{"compound": "(100)-oriented Ba3Zn4Si2 surface", "space_group": "No. 12", "system": "top layer half a layer of Ba, then Zn and Si", "method": "DFT (r2SCAN)", "outer atoms move out from slab middle (Ba) [Å]": -0.01}
{"compound": "(001)-oriented Na6(PO4)2·H2O surface", "space_group": "No. 15", "system": "top layer O, then Na", "method": "DFT (r2SCAN)", "outer atoms move out from slab middle (O) [Å]": -0.08}
{"compound": "(0001)-oriented Ta5S8 surface", "space_group": "No. 194", "system": "top layer half a layer of Ta, then 4 S", "method": "DFT (r2SCAN)", "outer atoms move out from slab middle (Ta) [Å]": -0.21}
{"compound": "(100)-oriented Mg2RhZn surface", "space_group": "No. 63", "system": "top layer Mg, then RhZn", "method": "DFT (r2SCAN)", "outer atoms move out from slab middle (Mg) [Å]": -0.13}
{"compound": "alpha-Zn2V2O7", "space_group": "C2/c", "system": "(111) surface, ending in O over O, O and ZnV2O", "method": "DFT (r2SCAN)", "outer atoms move out from slab middle (O) [Å]": -0.18}
{"compound": "(110)-oriented γ′-tetrairon nitride surface", "system": "top layer half a layer of Fe, then Fe2N", "method": "DFT (r2SCAN)", "outer atoms move out from slab middle (Fe) [Å]": -0.23}
{"compound": "CaSi(PO4)2", "space_group": "C2/m", "system": "(001) surface, ending in half a plane of Ca over O", "method": "DFT (r2SCAN)", "outer atoms move out from slab middle (Ca) [Å]": -0.40}
{"compound": "Nb4RhIr3", "space_group": "Pmmm", "system": "(112) surface, ending in Nb4RhIr3 over Nb4RhIr3", "method": "DFT (r2SCAN)", "outer atoms move out from slab middle (Ir) [Å]": -0.18, "outer atoms move out from slab middle (Nb) [Å]": 0.08, "outer atoms move out from slab middle (Rh) [Å]": -0.13}